Formula  Symmetry  Functional  Result  measured
Cu2V7S12  P-1, no. 2  hybrid DFT (HSE06)  calculated band gap in one spin channel 1.26 eV  -
Fr2LiAsO4  Cmc2_1, no. 36  r²SCAN+SOC  SOC-induced valence-band spin splitting 5 meV; k-linear spin-splitting coefficient of the valence band 0.11 eV Å; spin splitting of the conduction band 0.00 meV  -
Ge19P4Br4 clathrate  -  DFT (r2SCAN)  K/G 1.30; speed of sound (longitudinal) 5.38 km s⁻¹; speed of sound (transverse waves) 3.32 km s⁻¹; mean sound velocity v_m 3.66 km s⁻¹; Debye temperature T_D 394 K; amorphous limit of the lattice thermal conductivity 0.87 W m-1 K-1  -
Cs3BrCl2  P-3m1, no. 164  r²SCAN+rVV10  abs(C_Q) for Cl 0.264 MHz; frequency of the uppermost Cl NQR line 0.132 MHz  -
Au2SiS3  Pnnm, no. 58  r²SCAN+rVV10  average Bader volume per Au atom 24.8 Å^3; average Bader volume per Si atom 5.9 Å^3; average Bader volume per S atom 26.5 Å^3  -
Cs4Rb2BiSb  P-6m2, no. 187  r²SCAN+rVV10  nearest-neighbour bond length d(Rb–Bi) 3.70 Å; nearest-neighbour bond length d(Rb–Sb) 3.70 Å; nearest-neighbour Cs–Cs distance 3.88 Å; nearest-neighbour bond length d(Cs–Sb) 3.93 Å  -
Ti2TaRh  P4/mmm  DFT (r2SCAN)  ε″ (interband, 0.5 eV) 72; ε″ (interband, 0.75 eV) 58; ε″ (interband, 1 eV) 48; ε″ (interband, 1.25 eV) 41; ε″ (interband, 1.5 eV) 31; ε″ (interband, 2 eV) 21  -
KHg2O2I  P6_222, no. 180  r²SCAN+rVV10  electron effective mass 0.54 m₀  -
HoPtSb  F-43m  DFT (r2SCAN)  E_form -1.38 eV/atom  -
Ta2Ni3S8  Pbam, no. 55  DFT (r2SCAN)  electron effective mass along c 0.31 m₀; m_e* along a 3.1 m₀; electron mass parallel to the b-axis 3.7 m₀  -
YScMo2C3  Cm  DFT (r2SCAN)  ħω_p (intraband, unscreened) 2.59 eV; minimum principal-axis bare plasma energy ħω_p,min 1.94 eV; lowest-energy plasmon 17.62 eV; solar absorptance α_s (opaque) 51 %; T_vis of a 10 nm film 29 %; spectral extent of optical hyperbolicity 0.00 eV  -
Sr2AgZn2  C2/m, no. 12  DFT (r2SCAN)  ħω_p (intraband, unscreened) 3.39 eV; minimum principal-axis bare plasma energy ħω_p,min 2.54 eV; lowest-energy plasmon 4.53 eV; spectral width of the transmission window above the plasmon 0.00 eV; LSPR quality factor −ε′/ε″ (λ = 633 nm) 1.2; solar absorptance α_s (opaque) 28 %  -
4H-SnS2  P63mc  r²SCAN+rVV10 shifted to the HSE06 gap  ordinary refractive index at 589 nm 2.86; real part of the refractive index for E ∥ c at 589 nm 2.76  SnS2 (P-3m1): refractive index 2.85 (in the basal plane), refractive index 2.16 (along c)
Hg4BeSe5  I-4, no. 82  r²SCAN+rVV10  Hg 5d orbital occupancy per atom 10; mean energy of the filled mercury 5d states measured from the valence band edge -6.60 eV; Se 4p orbital occupancy per atom 4.8; mean energy of the filled selenium 4p states measured from the valence band edge -2.60 eV  -
CuInF5  C2/c  r²SCAN+U  F 2p orbital occupancy per atom 5.6; mean energy of the filled fluorine 2p states measured from the valence band edge -2.64 eV  -
KFeF3  Cmmm, no. 65  r²SCAN+U  avg. Bader charge (K) 0.90 e; avg. Bader charge (Fe) 1.59 e; avg. Bader charge (F) -0.83 e  -
C13H9BrF3N  P2_1/m, no. 11  r²SCAN+rVV10  Br 4p orbital occupancy per atom 5.0; mean energy of the filled bromine 4p states measured from the valence band edge -2.11 eV; F 2p orbital occupancy per atom 5.1; mean energy of the filled fluorine 2p states measured from the valence band edge -6.01 eV  -
CaBiMn2O6  Pmn2_1, no. 31  r²SCAN+U  principal component of the electric field gradient at the calcium site -2.05 ×10²¹ V/m²; Ca-site field-gradient asymmetry parameter 0.39; abs(C_Q) for Ca 2.03 MHz; frequency of the uppermost Ca NQR line 0.427 MHz; principal component of the electric field gradient at the bismuth site -12.7 ×10²¹ V/m²; Bi-site field-gradient asymmetry parameter 0.04  -
SrCu2P4  Fddd, no. 70  DFT (r2SCAN)  principal component of the electric field gradient at the strontium site 6.00 ×10²¹ V/m²; Sr-site field-gradient asymmetry parameter 0.32; abs(C_Q) for Sr 44.3 MHz; frequency of the uppermost Sr NQR line 7.32 MHz; principal component of the electric field gradient at the copper site 1.65 ×10²¹ V/m²; Cu-site field-gradient asymmetry parameter 0.81  -
Cr2Ni3Pt4  C2/m, no. 12  DFT (r2SCAN)  E_form -0.23 eV/atom  -
AsSF  P2_1/m, no. 11  r²SCAN+rVV10 shifted to the HSE06 gap  long-wavelength refractive index 2.19; optical dielectric constant 4.78; real part of the complex refractive index at 589 nm 2.29; optical anisotropy Δn in the long-wavelength limit 0.634; Δn(589 nm) 0.737; Abbe number 16  -
C22H22I8N4S4  P-1, no. 2  r²SCAN+rVV10  E_form -0.02 eV/atom  -
C11H12O7S  P2_1/m, no. 11  r²SCAN+rVV10 shifted to the HSE06 gap  refractive index at 589 nm for light polarized along b 1.52; principal index of refraction at λ = 589 nm with vibration direction 25° from c 1.82; RI at 589 nm (vibration direction 32° from a) 1.89  -
LiScBr4  P2/m, no. 10  r²SCAN+rVV10  m*_DOS,h 2.9 m₀; effective density of states in the valence band at 300 K 1.2e+20 cm⁻³; energy separation between the two highest valence bands 0.00 eV  -